DFT results

crystal, space group, case, functional, remark, result
monoclinic ZrSnPt2S8, C2/m, on the lattice of TiSnPt2S8, r²SCAN, -, mean distance to the closest neighbouring atom 2.430 angstrom; avg. NN distance at the Zr site (6 neighbors) 2.557 angstrom
orthorhombic Ru3Pd3Al5Ga, Cmm2, -, r²SCAN, -, density of states within about 0.4 eV of the Fermi energy 0.216 states/eV per atom
triclinic C12H12N2Te2, P-1, +3% uniaxial strain along [001], PET-OMAD-S+D3(BJ) (machine-learned potential), -, ΔE vs. the undeformed cell 0.266 meV/atom; uniaxial stress (tension positive) 0.243 GPa
Mg2ZnAs2, Ibam, -, GGA-PBEsol, -, V/N 19.5 Å³/atom
trigonal Pb2BeCd3Se6, P3m1, -, GGA-PBEsol, -, theoretical VBM–CBM gap 0.58 eV
cubic Kr, Fm-3m, -, HSE06+D3, doubtful: two programs disagree under rVV10, hole conductivity effective mass (directional harmonic mean) 2.855 m0
rhombohedral CdHg3S4, R3m, -2.4% uniaxial strain along [11-20], HSE, -, theoretical VBM–CBM gap 0.66 eV
FeGa5, I4/mcm, -, HSE12, -, theoretical VBM–CBM gap 0.00 eV
monoclinic In4STe5, C2/m, -, GGA-PBEsol, -, crystal density 6.566 g/cm^3; mean distance to the closest neighbouring atom 2.872 angstrom; a-axis lattice constant 17.97 angstrom; length of lattice vector b 4.137 angstrom; c lattice constant 8.078 angstrom; β (conventional cell) 107.9 deg
orthorhombic Nb3GaN, Cmcm, +1.6% biaxial strain in the (001) plane, r²SCAN, -, V/N 14.8 Å³/atom
tetragonal Sn2CoNi9, P4/mmm, -, GGA-PBEsol, -, density of states within about 0.4 eV of the Fermi energy 1.015 states/eV per atom; near-EF spin polarization -44.96 %; maximum spin magnetic moment on a single atom 1.876 μB
CaLaGaSn, Amm2, -, GGA-PBEsol, -, vt (polycrystal) 2.342 km/s; elastic Debye temperature θD 254.1 K